fcc Cu, (110) surface plane, 3.8 Å slab
functional: GGA-PBE
work function φ: 4.36 eV
experimental value: work function = 4.7 eV (fcc, (110) face)